First-principles data

dielectric-dependent range-separated hybrid r2SCAN run on coplanar Cl_Se–V_Se defect pair in 2D 2H-MoSe₂ (free-standing monolayer) finished: stable defect charge q (EF = midgap) = 0.00 e, maximum stable charge state = 1 e, lowest thermodynamically stable charge state = -1 e
rev-vdW-DF2 run on SiH3 adsorbed on Ru(0001) precovered with 11.8 F per nm², 1.02 nm² cell (remark: this method missed its lab check on clean surfaces; an adsorbed state may be short-lived) finished: E_form using SiH₄ gas and H₂ gas as references = -1.02 eV, adsorption energy penalty vs. the clean surface (positive = weaker binding) = 1.57 eV
r2SCAN+rVV10 run on clean TiN(100) surface with an adsorbed Zn_5 cluster, lowest-energy structure found, unreacted with the surface (remark: this method missed its lab check; a larger cell may hold a lower, longer shape) finished: per-atom dissociation energy of the supported cluster into isolated adatoms = 0.56 eV, energy to remove one atom from the cluster as an isolated adatom = 0.61 eV, excess energy per atom relative to the bulk metal = 0.71 eV, Eb/n relative to isolated gas-phase atoms (positive = bound) = 0.97 eV, dissociation energy into adsorbed 3-atom and 2-atom clusters = 1.28 eV
rev-vdW-DF2 run on CH₃OH(ads) → CH₂OH(ads) + H(ads) on Ir(111) at a CO precoverage of 7.8 nm⁻², periodic surface cell of 1.03 square nanometres (remark: not checked against measurements; the layer rearranges into a higher form than its reference, and a lower one may exist) finished: reaction energy E_rxn, non-interacting separate adsorbates = 0.01 eV